First-principles data

Ca₂MgNi₄P₃ (#115); r2SCAN meta-GGA; permittivity at 633 nm (ε1) -2.3; permittivity at 633 nm (ε2) 13
CuMgAuO4 (Imma); r2SCAN meta-GGA (remark: elastically unstable); elastic constant (C11) 242 GPa; elastic constant (C12) 93.8 GPa; elastic constant (C13) 49.0 GPa; elastic constant (C22) 266 GPa; elastic constant (C23) 61.3 GPa; elastic constant (C33) 50.3 GPa
Ti₂AlSi₃ (#38); r2SCAN meta-GGA; absorption of a small sphere in water (400 to 700 nm) 10 μm²/μm³; absorption of a small sphere in water (700 to 1350 nm) 4.6 μm²/μm³
Na₂Cr₂SnSe₆ (#12); HSE06 hybrid DFT; computed least direct gap 1.88 eV; computed band gap with spin-orbit coupling 1.55 eV